First-principles data

| compound | space group | case | functional | remark | result |
|---|---|---|---|---|---|
| TaSi2 (tantalum disilicide) | P6_222, No. 180 | carbon trapped by the silicon vacancy, C next to 5 Si and 5 Ta, including the vacancy's formation, C taken from CH4 with release of H2, removed Si referred to the pure element | r2SCAN | not checked against measurements | solution energy (without zero-point energy) 4.76 eV; solution energy (with zero-point energy) 4.13 eV |
| NbN | P-6m2 | Ag on N's site | optB86b-vdW on r²SCAN geometries | not checked against measurements | solution energy (against bulk Ag and N2) 11.39 eV |
| TiSi2 (titanium disilicide) | Fddd, No. 70 | Os on the Ti site | PBEsol on r²SCAN geometries | not checked against measurements | solution energy (against bulk Os and bulk Ti) 0.76 eV |
| NbB2 | P6/mmm | Rh on B's site | PBEsol on r²SCAN geometries | not checked against measurements | solution energy (against bulk Rh and bulk B) 1.88 eV |
| V2AlC | P63/mmc | B trapped at a vacancy of V, B next to 3 C, including the vacancy's formation, B taken from B2H6 with release of H2, removed V referred to the pure element | r²SCAN+rVV10 on rescaled r²SCAN geometries | not checked against measurements | solution energy (without zero-point energy) 3.83 eV; solution energy (with zero-point energy from r2SCAN) 3.50 eV |
| WC (tungsten carbide) | P-6m2, No. 187 | bromine trapped by the tungsten vacancy, Br next to 6 C and 2 W, including the vacancy's formation, Br taken from HBr with release of H2, removed W referred to the pure element | r2SCAN | not checked against measurements | solution energy (without zero-point energy) 10.07 eV; solution energy (with zero-point energy) 10.07 eV |
| TiC (titanium carbide) | Fm-3m, No. 225 | interstitial O, most stable site, O takes a site of C and pushes that atom out, O next to 6 Ti and 1 C, host C displaced off the lattice sites, O taken from O2 gas | PBEsol on rescaled r²SCAN geometries | not checked against measurements | solution energy (without zero-point energy) -1.29 eV; solution energy (with zero-point energy from r2SCAN) -1.26 eV |
| N3Nb4 | I4/mmm, No. 139 | Pd on the N site, the lowest of the inequivalent sites | r2SCAN | not checked against measurements | solution energy (against bulk Pd and N2) 6.84 eV |
| NiSi (nickel monosilicide) | Pnma, No. 62 | carbon trapped by the silicon vacancy, C next to 5 Ni, including the vacancy's formation, C taken from CH4 with release of H2, removed Si referred to the pure element | r²SCAN+rVV10 on rescaled r²SCAN geometries | not checked against measurements | solution energy (without zero-point energy) 4.59 eV; solution energy (with zero-point energy from r2SCAN) 4.00 eV |
| Zr_i in amorphous InGaZnO4 | - | charge +4, Fermi level at mid-gap, mean over cells' lowest sites | DD-PBE0 on r²SCAN geometries | not checked against measurements; a learned potential made the glass | solution energy (against a free Zr atom) -15.50 eV |
| MoP (molybdenum phosphide) | P-6m2, No. 187 | Rh on the Mo site | PBEsol on r²SCAN geometries | not checked against measurements | solution energy (against bulk Rh and bulk Mo) 1.19 eV |
| TaN (tantalum nitride) | P-62m, No. 189 | interstitial Si | optB86b-vdW on r²SCAN geometries | not checked against measurements; may not be converged with the cell's size; it pushes an atom of N off its site | solution energy (against bulk Si) 6.35 eV |
| Mo3Si (trimolybdenum silicide) | Pm-3n, No. 223 | Y on the Mo site, rich limits set by the pure elements or spontaneous vacancies, ignoring other compounds | RPBE on r²SCAN geometries | not checked against measurements | solution energy (Mo-rich, Y from bulk Y) 1.72 eV; solution energy (Si-rich, Y from bulk Y) 1.31 eV |
| glassy GeSe2 | - | one CH4 molecule, at one cell's lowest site, centred 3.43 Å from the nearest atom of the undisturbed glass, closest contact H to Se 2.87 Å | PBE0-D3(BJ) on r²SCAN+rVV10 geometries | not checked against measurements; a learned potential made the glass | solution energy (from the free gas, negative if bound) -0.27 eV |
| N3Ta4 | I4/mmm, No. 139 | interstitial W, vacancy-ordered rock-salt structure | PBEsol on r²SCAN geometries | not checked against measurements | solution energy (against bulk W) 8.99 eV |
| Pd2Si (palladium silicide) | P-62m, No. 189 | Co on the Pd site, the lowest of the inequivalent sites, rich limits set by the pure elements or spontaneous vacancies, ignoring other compounds | optB86b-vdW on r²SCAN geometries | not checked against measurements | solution energy (Pd-rich, Co from bulk Co) 0.68 eV; solution energy (Si-rich, Co from bulk Co) -0.34 eV |
| Rh_i in amorphous TiO2 | - | charge +3, Fermi level at mid-gap, mean over cells' lowest sites | r2SCAN | not checked against measurements; a learned potential made the glass | solution energy (against bulk Rh) -0.59 eV; solution energy (against a free Rh atom) -6.00 eV |
| CNTi2 | I4_1/amd, No. 141 | Os on the N site, an ordered alloy | optB86b-vdW on r²SCAN geometries | not checked against measurements | solution energy (against bulk Os and N2) 9.47 eV |
| amorphous Al2SiO5 | - | one Kr atom, at one cell's lowest site, centred 2.55 Å from the nearest atom of the undisturbed glass, closest contact Kr to O 2.76 Å | r²SCAN+rVV10 | not checked against measurements; a learned potential made the glass; bonds of the glass change; counted from a lower form of the glass | solution energy (from the free gas, negative if bound) 1.19 eV; zero-point correction to the solution energy 0.03 eV |
| RuTi | Pm-3m | La on Ru's site | RPBE on r²SCAN geometries | not checked against measurements; may not be converged with the cell's size | solution energy (against bulk La and bulk Ru) 5.55 eV |
| amorphous CaMgSi2O6 | - | one H2 molecule, at one cell's lowest site, centred 2.6 Å from the nearest atom of the undisturbed glass, closest contact H to O 2.42 Å | r²SCAN on r²SCAN+rVV10 geometries | not checked against measurements; a learned potential made the glass | solution energy (from the free gas, negative if bound) -0.10 eV |
| RuAl (ruthenium aluminide) | Pm-3m, No. 221 | K on the Ru site, rich limits set by the pure elements or spontaneous vacancies, ignoring other compounds | PBEsol on r²SCAN geometries | not checked against measurements; may not be converged with the cell's size | solution energy (Ru-rich, K from bulk K) 5.43 eV; solution energy (Al-rich, K from bulk K) 4.17 eV |
| V2N (divanadium nitride) | P-31m, No. 162 | interstitial Au | optB86b-vdW on r²SCAN geometries | not checked against measurements | solution energy (against bulk Au) 5.97 eV |
| an extra Ag atom in organosilicate glass (SiCOH) with two methyl groups to three Si | - | charge -1, Fermi level at mid-gap, mean over cells' lowest sites | HSE06 on r²SCAN geometries | not checked against measurements; the glass is a bond-switching model | solution energy (against a free Ag atom) 1.92 eV |
| interstitial Ni in a-Si:H with 10 at.% H | - | charge -1, Fermi level at mid-gap, mean over cells' lowest sites | r²SCAN+rVV10 on r²SCAN geometries | not checked against measurements; a learned potential made the glass; the glass settled further in some cells | solution energy (against bulk Ni) -0.13 eV; solution energy (against a free Ni atom) -4.98 eV |
| NbAl3 (niobium trialuminide) | I4/mmm, No. 139 | Zr on the Nb site | r2SCAN | not checked against measurements | solution energy (against bulk Zr and bulk Nb) 0.15 eV |
| Co (cobalt) | P6_3/mmc, No. 194 | interstitial P, ferromagnetic, most stable site, P next to 8 Co, P taken from P2 gas | RPBE | not checked against measurements | solution energy (without zero-point energy) 1.16 eV; solution energy (with zero-point energy) 1.21 eV |
| W_i in amorphous Ta3N5 | - | charge +3, Fermi level at mid-gap, mean over cells' lowest sites | HSE06 on r²SCAN geometries | not checked against measurements; a learned potential made the glass; charge or spin leaves the guest in some cells; the glass settled further in some cells; an electronic state is unsure | solution energy (against a free W atom) -10.92 eV |
| CoSi (cobalt monosilicide) | P2_13, No. 198 | chlorine trapped by the silicon vacancy, Cl next to 7 Co and 3 Si, including the vacancy's formation, Cl taken from HCl with release of H2, removed Si referred to the pure element | r²SCAN+rVV10 on rescaled r²SCAN geometries | not checked against measurements | solution energy (without zero-point energy) 5.58 eV; solution energy (with zero-point energy from r2SCAN) 5.58 eV |
| Si_i in amorphous Ta2N | - | relaxed from the largest voids, mean over sites | PBEsol on r²SCAN geometries | not checked against measurements; a learned potential made the glass; the glass settled further at some sites; an estimate, as the glass settled further at some sites | solution energy (against bulk Si) -0.61 eV |
| Ni3Si (trinickel silicide) | Pm-3m, No. 221 | interstitial vanadium | optB86b-vdW on r²SCAN geometries | not checked against measurements; it pushes an atom of Ni off its site | solution energy (against bulk V) 3.67 eV |
| La_i in amorphous Hf41Si11N48 | - | relaxed from the largest voids, mean over sites | PBEsol on r²SCAN geometries | not checked against measurements; a learned potential made the glass | solution energy (against bulk La) -0.75 eV |